Measurements on Mn (I-43m) find a work function of 3.95 eV (mean of literature values). When the (0001) surface of Mn [P63/mmc] (4.0 Å film) is calculated with DFT (r2SCAN), the work function is 4.92 eV. When the SrPt2GaAl(100) surface [I-4m2] (6.3 Å film) is calculated with DFT (PBEsol), the work function is 3.73 eV. We ran hybrid DFT (HSE06) on the (010) surface of In2PSb [P21/m] (11.0 Å film) and found that its work function is 4.27 eV. When the Hf3Ge2(101) surface [P4/mbm] (9.7 Å film) is calculated with optB88-vdW, the work function is 3.87 eV.